## Br transfer from adsorbed CH3Br to the Si/Ti-terminated C54-TiSi2(131) surface (unit cell with a < b < c) to give CH3* and Br*
rev-vdW-DF2 results
remark: not checked against measurements
reaction energy E_rxn, non-interacting separate adsorbates: -1.73 eV

## unpassivated Cu(111) surface, reaction NMe2* → NMe* + CH3* (ligand's decomposition on a metal; following HNMe2 → NMe2* + H), surface cell area 0.88 nm²
rev-vdW-DF2//r2SCAN+rVV10 results
remark: not checked against measurements
reaction energy: 0.46 eV
reaction energy into the product at the optimal site identified: 0.42 eV

## CH3CH2OH* dissociation to CH2CH2OH* + H* on (CH3)3CN/Mo(110) with 2.9 (CH3)3CN species/nm², 1.75 nm² surface supercell
optB88-vdW//rev-vdW-DF2 results
remark: not checked against measurements
reaction energy E_rxn, non-interacting separate adsorbates: -0.19 eV

## the reaction acac* → CH3C(O)CHC(CH2)O* + H* on Al-terminated Ni2Al3(10-11), acac: acetylacetonate
r2SCAN+rVV10//rev-vdW-DF2 results
remark: not checked against measurements
reaction energy E_rxn, non-interacting separate adsorbates: -0.73 eV